Au2InSn2 [P63/mmc, No. 194] was studied in r2SCAN (remark: doubtful), where its D(E) averaged from about 0.2 eV below to about 0.2 eV above EF equals 0.342 states/eV per atom.
Within WC, Ti2ZnN [P63/mmc] is found to have a D(E) averaged from about 0.2 eV below to about 0.2 eV above EF of 0.556 states/eV per atom.
Within r²SCAN+rVV10, Cs2Sc2Bi2S [I4/mmm, No. 139] is found to have a D(E) averaged from about 0.2 eV below to about 0.2 eV above EF of 0.262 states/eV per atom.
Within r²SCAN+rVV10, Ti4InGeN2 [P-6m2, No. 187] is found to have a D(E) averaged from about 0.2 eV below to about 0.2 eV above EF of 0.528 states/eV per atom.
Within SOGGA11, Mn2NiMoO6 [R3, No. 146] (at 4 GPa) is found to have a D(E) averaged from about 0.2 eV below to about 0.2 eV above EF of 0.534 states/eV per atom, a spin polarization near the Fermi level of -47.73 % and a largest on-site spin moment of 3.940 μB.
Within MS0, NiAg3O6 [Cmmm, No. 65] (on the lattice of NiCu3O6) is found to have a D(E) averaged from about 0.2 eV below to about 0.2 eV above EF of 0.737 states/eV per atom.
RhSn2 [I4/mcm, No. 140] (-1% biaxial strain in the (110) plane) was studied in MGGAC, where its D(E) averaged from about 0.2 eV below to about 0.2 eV above EF equals 0.359 states/eV per atom.
Within r²SCAN+rVV10, V3Cr2 [I4/mmm, No. 139] is found to have a D(E) averaged from about 0.2 eV below to about 0.2 eV above EF of 1.163 states/eV per atom.
Within SCAN+rVV10, YMnPdP2 [I-4m2] (on the lattice of YMnNiP2) is found to have a D(E) averaged from about 0.2 eV below to about 0.2 eV above EF of 0.413 states/eV per atom.
Within r2SCAN, CoAg2CuIn2 [P3m1, No. 156] is found to have a D(E) averaged from about 0.2 eV below to about 0.2 eV above EF of 0.285 states/eV per atom, a spin polarization near the Fermi level of -19.77 % and a largest on-site spin moment of 1.859 μB.
Within r2SCAN, TiRuPt2Si5 [P3m1, No. 156] (+0.75% uniaxial strain along [0001]) is found to have a D(E) averaged from about 0.2 eV below to about 0.2 eV above EF of 0.331 states/eV per atom, a strain energy per atom of 0.452 meV per atom and an applied uniaxial stress (σ > 0 for tension) of 1.339 GPa.
Within r2SCAN, WMoRuNi [Pmm2, No. 25] (-0.8% uniaxial strain along [010]) is found to have a D(E) averaged from about 0.2 eV below to about 0.2 eV above EF of 0.919 states/eV per atom, a mean magnitude of the group velocity on the Fermi surface of 3.497 10⁵ m/s, a strain energy per atom of 1.014 meV per atom and an applied uniaxial stress (σ > 0 for tension) of -2.864 GPa.
Within HSE06, Ga3AlPSb3 [R3m] (-0.5% biaxial strain in the (0001) plane) is found to have a D(E) averaged from about 0.2 eV below to about 0.2 eV above EF of 0.019 states/eV per atom.
NiCuAl4 [P3m1, No. 156] (-3% biaxial strain in the (10-10) plane) was studied in WC, where its D(E) averaged from about 0.2 eV below to about 0.2 eV above EF equals 0.336 states/eV per atom.
FeRh4AgGa2 [P4/mmm, No. 123] was studied in MGGAC, where its D(E) averaged from about 0.2 eV below to about 0.2 eV above EF equals 0.370 states/eV per atom, its spin polarization near the Fermi level equals -33.28 % and its largest on-site spin moment equals 3.446 μB.
Within HSE06, indium(I) selenide [P-3m1, No. 164] is found to have a D(E) averaged from about 0.2 eV below to about 0.2 eV above EF of 0.250 states/eV per atom.